Formula	System	Theory	Remark	Result
SiH3(NMe2) adsorbed on amorphous Si3N4 with 4.3 NH2 and 4.3 NH per nm²	intact molecule, surface coverage 0.86 nm^-2	ωB97M-V//r2SCAN+rVV10	not checked against measurements; one small patch, and a learned potential made the glass; the surface is metastable, as it has a lower form	adsorption energy, negative when adsorption is favourable -0.64 eV
SiH₃N(CH₃)₂ adsorbed on the CH₂CHCH₂-precovered (1.7 nm⁻²), Ni/Si-terminated NiSi(111) surface	1.16 nm² surface supercell	r2SCAN+rVV10//rev-vdW-DF2	the same calculation in rev-vdW-DF2 missed its lab check on clean surfaces; an adsorbed state may be short-lived	surface binding energy of the adsorbate, E_b (negative if bound) -1.08 eV
CH3CH(CH3)CH3 adsorbed on Ru(0001)	-	rev-vdW-DF2	this method missed its lab check	surface binding energy of the adsorbate, E_b (negative if bound) -0.54 eV; formation energy referenced to gas-phase CH₄ and H₂ 1.36 eV
CH₃NH₂ adsorbed on the Al-terminated RuAl(100) surface	-	r2SCAN+rVV10//rev-vdW-DF2	the same calculation in rev-vdW-DF2 missed its lab check; the program warned about an electronic state	surface binding energy of the adsorbate, E_b (negative if bound) -1.20 eV; ΔE_f (vs. CH₄(g), NH₃(g), H₂(g)) -0.06 eV
aniline adsorbed on fluorinated monoclinic HfO2(001), with 7.6 bridging F per nm²	intact molecule, surface coverage 0.95 nm^-2	r2SCAN+rVV10	not checked against measurements; one of several forms of this termination; the surface is metastable, as it has a lower form	adsorption energy, negative when adsorption is favourable -1.63 eV
Me3Al on the unpassivated Pt(111) surface	intact molecule, surface coverage 0.94 nm^-2	r2SCAN+rVV10	this method missed its lab check; counts from the monomer, though the vapour can be largely dimers; at best metastable, as a reacted form is lower in r2SCAN+rVV10	adsorption energy, negative when adsorption is favourable -0.69 eV
adsorbed NF₃ on a bare α-Al₂O₃ (0001) surface	intact molecule, surface coverage 0.73 nm^-2	ωB97M-V//r2SCAN+rVV10	not checked against measurements; at best metastable, as a reacted form is lower in r2SCAN+rVV10	adsorption energy, negative when adsorption is favourable -0.57 eV
ZrCp(NMe2)3 adsorbed on Mo(110), with half a layer of O in threefold hollows (2×1)	intact molecule, surface coverage 0.89 nm^-2	rev-vdW-DF2	not checked against measurements; at best metastable, as a reacted form is lower in r2SCAN+rVV10	adsorption energy, negative when adsorption is favourable -1.71 eV
octafluorocyclobutane adsorbed on Si(100)-(2×1), with one F on each dimer atom	coverage 0.85 per nm², intact	ωB97M-V//r2SCAN+rVV10	not checked against measurements	adsorption energy, negative when adsorption is favourable -0.39 eV
SiMe2(NMe2)2 adsorbed on amorphous SiO2 with 4.1 OH per nm²	coverage 0.69 per nm², intact	RPBE-D3//r2SCAN+rVV10	the same calculation in r2SCAN+rVV10 missed its lab check; one small patch, and a learned potential made the glass; the surface is metastable, as it has a lower form	adsorption energy, negative when adsorption is favourable -1.29 eV
AlBr adsorbed on the Al-terminated Al₃Ti(110) surface	-	rev-vdW-DF2	this method missed its lab check	surface binding energy of the adsorbate, E_b (negative if bound) -2.11 eV; formation energy with Al(s), HBr(g) and H₂(g) as reference states -1.73 eV
H₂S adsorbate on a clean InP(110) substrate	intact molecule, surface coverage 0.68 nm^-2	RPA+rSE@PBEsol//r2SCAN+rVV10	this method missed its lab check	adsorption energy, negative when adsorption is favourable -0.76 eV
Al(hfac)Cl2 adsorbed on Al-terminated θ-CuAl2(001)	hfac: hexafluoroacetylacetonate	rev-vdW-DF2	this method missed its lab check	surface binding energy of the adsorbate, E_b (negative if bound) -2.61 eV; formation energy (against Al(s), HCl(g), H2O(g), CH4(g), HF(g) and H2(g)) 3.18 eV
AlHF₂ adsorbed on the Al-terminated Al₃Ta(110) surface	-	RPBE//rev-vdW-DF2	the same calculation in rev-vdW-DF2 missed its lab check	surface binding energy of the adsorbate, E_b (negative if bound) -1.55 eV; formation energy with Al(s), HF(g) and H₂(g) as reference states -3.63 eV
MoO₂Br adsorbate on a tetragonal MoSi₂(112) slab with Si termination and a pre-existing O adlayer of 12.1 atoms nm⁻²	1.24 nm² surface supercell	r2SCAN+rVV10//rev-vdW-DF2	the same calculation in rev-vdW-DF2 missed its lab check on clean surfaces; the surface itself rearranges; the layer has a lower arrangement that the search missed; may include a further rebuilding of the surface	surface binding energy of the adsorbate, E_b (negative if bound) -2.86 eV; adsorption energy difference from the bare surface (positive if weaker) 2.43 eV
ReO3Me adsorbed on bare Cu(111)	intact molecule, surface coverage 1.14 nm^-2	r2SCAN+rVV10	this method missed its lab check	adsorption energy, negative when adsorption is favourable -1.00 eV